First-principles data

With DFT-LDA, we obtain for Sn3TeSe3 (P21/m) a heat of formation of -0.25 eV atom⁻¹.

Calculations on ScV2Ga4 (I4/mmm) with WC (remark: doubtful: it includes the strain energy of another functional's geometry) yield a heat of formation of -0.45 eV atom⁻¹.

Calculations on La3Ta2N6 (I4/mmm) with optB88-vdW (remark: doubtful: it includes the strain energy of another functional's geometry) yield a heat of formation of -1.72 eV atom⁻¹.

With r2SCAN+SOC, we obtain for In3Te (R-3m) a heat of formation of -0.17 eV atom⁻¹.

With r2SCAN+rVV10, we obtain for a sheet of CaSn2S5 (Pmmn) (1 layer) a heat of formation of -0.91 eV atom⁻¹.

With MACE-MPA-0 (machine-learned potential), we obtain for Ir5Rh4 (Immm) a heat of formation of -0.01 eV atom⁻¹.

With DFT (PBEsol), we obtain for HfTi5Ni4Zn2 (I4/mmm) a heat of formation of -0.31 eV atom⁻¹.

Calculations on NiCu4 (I4/m) with DFT (r2SCAN) yield a heat of formation of 0.02 eV atom⁻¹.

Calculations on Cs2ThI6 (Fm-3m) with PET-OMat-S (machine-learned potential) yield a heat of formation of -1.58 eV atom⁻¹.

Calculations on Zr2Al2Si2C5 (R-3m) with AM05 (remark: doubtful: it includes the strain energy of another functional's geometry) yield a heat of formation of -0.32 eV atom⁻¹.

With r2SCAN+rVV10, we obtain for Fe13Co3 (P4/mmm) a heat of formation of -0.10 eV atom⁻¹.

Calculations on a two-dimensional (2D) nanosheet of Zr3S3Se2Te (Cm) (1-layer) with MACE-MPA-0 (machine-learned potential) (remark: doubtful: it includes the strain energy of another functional's geometry) yield a heat of formation of -1.35 eV atom⁻¹.

With DFT (PBEsol), we obtain for Sc6Te2Se (C2/m) a heat of formation of -0.96 eV atom⁻¹.

With DFT-LDA, we obtain for Cd3HgZn2Te6 (P3m1) a heat of formation of -0.30 eV atom⁻¹.

With hybrid DFT (HSE06), we obtain for Hf3AuCu2Zn3 (P-62m) (remark: doubtful: it includes the strain energy of another functional's geometry) a heat of formation of -0.25 eV atom⁻¹.

Calculations on La2ZnSi (P21/m) with DFT (r2SCAN) yield a heat of formation of -0.58 eV atom⁻¹.